Simulation summary

IrGaO4 (I41md) by rMS-RPBEl -> formation energy from the elements -0.95 eV atom⁻¹
ordered Mg0.5Cd0.5O (Pmmn) by SCAN -> formation energy from the elements -2.09 eV atom⁻¹
SrLuAgSe3 (Cmcm) by MACE-MPA-0 (machine-learned potential) -> formation energy from the elements -1.49 eV atom⁻¹
Cs2MgGeTe4 (I-42m) by DFT-LDA (remark: doubtful: it includes the strain energy of another functional's geometry) -> formation energy from the elements -0.70 eV atom⁻¹
ZnAlPSe (R3m) by DFT (PBEsol) -> formation energy from the elements -0.62 eV atom⁻¹
Ba2Cu3 (R-3m) by DFT (PBEsol) -> formation energy from the elements 0.10 eV atom⁻¹
Y3Lu3Al2O2 (Fmmm) by DFT (PBEsol) -> formation energy from the elements -1.40 eV atom⁻¹
ZrTi2CuCd2 (I4/mmm) by MACE-MPA-0 (machine-learned potential) -> formation energy from the elements -0.02 eV atom⁻¹
Ta2WPtSe8 (P3m1) by optB88-vdW -> formation energy from the elements -0.52 eV atom⁻¹
BaMgAg (P-6m2) by DFT (PBEsol) -> formation energy from the elements -0.15 eV atom⁻¹
ordered In0.5Al0.25Ga0.25S0.5Se0.5 (Pm) by SCAN+rVV10 -> formation energy from the elements -0.71 eV atom⁻¹
Ti3VC2Ga2 (P3m1) by DFT-LDA -> formation energy from the elements -0.78 eV atom⁻¹